{"formula": "clean Si(100) (p(2×2), buckled dimers)", "case": "one impact of a neutral 25 eV Ar atom, incident along the normal, on a line that passes 1.31 Å from Si 0.7 Å below the top and 0.90 Å from Si 1.4 Å below the top, slab at 0 K", "xc": "DFT (r2SCAN)", "remark": "not checked against measurements; one trajectory, not a mean", "total-energy difference, final state (relaxed slab, departed species at rest) minus initial state (undisturbed slab, free projectile) [eV]": 1.35}